Within PBEsol, of the electrons alone, at long wavelengths, WIrSrKO6 (space group F-43m) is found to have a refractive index n of 2.998 and a birefringence of 0.000. HoTlS2 (space group R-3m) was studied in PBEsol, with HSE06's band energies, where its τm (electrons) equals 9 fs, its mobility of electrons along the most favourable axis, calculated with full matrix elements equals 23 cm² V⁻¹ s⁻¹, its magnitude of the Seebeck coefficient at an electron concentration of 10¹⁸ cm⁻³ in that model equals 550 μV/K, its DOS effective mass m*d of electrons with HSE06 band energies equals 2.13 m_e, its electron mobility perpendicular to the c axis in a tetragonal, trigonal or hexagonal crystal equals 15 cm² V⁻¹ s⁻¹ and its μ(m*_DOS/m0)^(3/2) for electrons equals 53 cm² V⁻¹ s⁻¹.